Simulation summary

titanium disilicide (Fddd, orthorhombic), vacancy-assisted molybdenum migration, on the Ti sublattice, in a pair with one Ti vacancy, cell setting with a < b < c; PBEsol on r2SCAN geometries (remark: the same calculation in r2SCAN missed its lab check); E_a for diffusion at constant c_v 5.10 eV
clean stepped Si(001)-2×1 with rebonded SB steps, reaction SiH4(g) → SiH3* + H* (dissociative adsorption) at the two atoms of the upper terrace's last dimer (bare Si and bare Si), 4.73 nm² surface cell; transition-state theory on rev-vdW-DF2//r2SCAN+rVV10 (remark: r2SCAN+rVV10 missed its lab check on barriers; the steps were kept buckled, though a level form with spins is lower in some methods); log10 of the surface reaction rate constant in s⁻¹, starting from the adsorbed state, at 800 °C 9.6; log10 of the surface reaction rate constant in s⁻¹, starting from the adsorbed state, at 1000 °C 9.9
bixbyite In2O3 (Ia-3), Ni on In's site, charge -1, spin 1, on the In site with 6 O at a mean 2.18 Å, about S6 symmetry, nucleus: In with 6 O at 2.15 to 2.23 Å, 3.3 Å from the atom with the most spin, mean of 6 alike; PBEsol on HSE06 geometries; C_Q(¹¹⁵In) -97.3 MHz; site spin magnetisation (Voronoi-cell integration) -0.002 electrons
monoclinic HfO2(-111) ALD starting surface with 2.3 terminal hydroxyls and 2.3 bridging hydroxyls (OH) per nm², reaction O-H* + SiMe3(NMe2) → O-SiMe3* + HNMe2 (first ligand exchange), 1.31 nm² surface cell; r2SCAN+rVV10 (remark: not checked against measurements; other bonds change too); reaction energy with both reactants and products at infinite separation -1.10 eV; energy of reaction from isolated reactants to adsorbed products, before any product desorbs -1.51 eV; desorption energy of the gas-phase product 0.41 eV
O at the coincidence interface of Mo(110) with Ru(0001), one solute atom per 1.05 nm², matched at 15:16 surface cells, rotated by 24.7°, Ru strained by 3% and 0.9%; PBEsol (remark: the same calculation in r2SCAN missed its lab check; an idealized interface, with no sites tried inside the Ru); Rice-Wang change in work of separation per solute atom, solute on the Mo fracture surface (negative if embrittling) -3.03 eV
dissociative electron capture by gaseous HfCl2Br to give HfCl2⁻ and atomic bromine; PBE0-D3(BJ)//ωB97X-D3(BJ) (remark: not checked against measurements); 0 K thermochemical threshold energy 3.29 eV
amorphous In-Ga-Zn-O (In:Ga:Zn = 1:3:6), O atom (bonded to 1 Ga and 3 Zn; 3.28 Å from the defect) at interstitial H (charge -1; as a hydroxyl; nearest metals Zn at 2.4 Å, Zn at 2.5 Å, Ga at 2.8 Å, Ga at 2.9 Å and Zn at 2.9 Å); LAK on r2SCAN geometries (remark: such values missed their lab check; a learned potential made the glass; it may ionize in a larger cell; metals trap two of the electrons, and in HSE06 such forms are almost never as stable as charge +1); ¹⁷O quadrupolar coupling constant C_Q 2.36 MHz
bare Cu(111), ordered monolayer of the sulfonic acid C4H10O3S (R-SO3H → RSO3* + ½ H2, R = butyl), 3.64 molecules per nm², 1 per cell; optB88-vdW on rev-vdW-DF2 geometries (remark: not checked against measurements); monolayer formation energy per molecule from the uncoated substrate and the vapor (negative values favorable) -1.41 eV
amorphous In-Ga-Zn-O (In:Ga:Zn = 2:1:2), O atom (neighbours Zn at 2.01 Å (which has 4 O), Zn at 2.03 Å (4 O), In at 2.14 Å (5 O), In at 2.31 Å (4 O); 2.43 Å from the defect) at an O vacancy (charge 0; the missing O was bonded to 3 In and 1 Ga; nearest metals Ga at 1.6 Å, In at 1.9 Å, In at 2.4 Å, In at 2.4 Å and Ga at 3.5 Å), broadening of 1 eV, energy axis shifted so the ZnO peak matches experiment; r2SCAN with a full core hole (remark: such values missed their lab check; a learned potential made the glass); onset energy of the oxygen K-edge NEXAFS spectrum at the 0.25 Mb level 531.35 eV; normalized first moment of the O K-edge XAS spectrum over 528–548 eV 538.36 eV; O K-edge XANES peak energy (peak 1 of 5) 532.6 eV; O K-edge absorption peak energy (2nd of 5 peaks) 534.7 eV; oxygen K-edge NEXAFS peak position (3rd peak out of 5) 537.0 eV; O K-edge XAS peak position (4th of 5 peaks) 540.8 eV
CH3C(CH)N* → CH3CN* + CH* on Ni(111); optB88-vdW//rev-vdW-DF2 (remark: not checked against measurements); energy change of the surface reaction, each species adsorbed on its own -0.08 eV
InGaZnO4 quenched into the amorphous state at 270 K ps⁻¹, O atom (bonded to 3 In and 1 Zn at 2.08 to 2.24 Å), pristine structure from quench run 2; HSE06 on r2SCAN geometries (remark: such values missed their lab check; a learned potential made the glass); ¹⁷O quadrupolar coupling constant C_Q 4.09 MHz
Ge_B–V_N complex in free-standing monolayer h-BN; HSE06 (remark: a lower bound, as the guest's own compounds aren't counted; not checked against measurements); neutral dopant formation energy in B-rich conditions with diamond-structure Ge as the dopant reference 5.75 eV; neutral dopant formation energy in N-rich conditions with diamond-structure Ge as the dopant reference 5.75 eV
the gas-phase reaction AlCl2F → AlCl2 + F; r2SCAN+rVV10//PBE0-D3(BJ) (remark: not checked against measurements); reaction enthalpy Δ_rH at T = 298 K 632.5 kJ/mol
TiN(001)/a-Ta2O5/TiN(001) stack, heterointerface 2; r2SCAN (remark: one small model of the interface); interfacial N–Ta bond density between electrode and oxide 4.3 per nm²; mean N-Ta bond length across the electrode/oxide interface 2.14 Å; interfacial Ti–O bond density between electrode and oxide 10.3 per nm²; mean Ti-O bond length across the electrode/oxide interface 2.12 Å
near-interface C dangling bond backed by three Si, SiO2 on 4H-SiC(1-100), 4H-SiC side, 0.4 Å from interface no. 1; HSE06 (remark: one site in one model); net spin moment, q = 0 1 μB; d(C–Si), shortest bond of the C atom, q = 0 1.843 Å; IAO charge on the carbon atom (q = 0) -0.83 e; maximum Hirshfeld spin moment on a single atom (C), charge state 0 0.62 μB
bare RuAl(110), N atom (bonded to N, and to Ru of the surface) of intact adsorbed N2, coverage 1.00 per nm²; r2SCAN ΔSCF on r2SCAN+rVV10 geometries (remark: not checked against measurements); N 1s XPS BE shift (ref. N bonded to N in N2 gas, adsorbate-free surface WF added) -4.83 eV; initial-state component of the N 1s binding-energy shift with respect to N bonded to one other N in the free N2 molecule (vacuum-referenced by adding the adsorbate-free surface's work function) 0.58 eV; final-state term of the N 1s CLS (ref. N bound to N in gas-phase N2, adsorbate-free surface WF added) -5.41 eV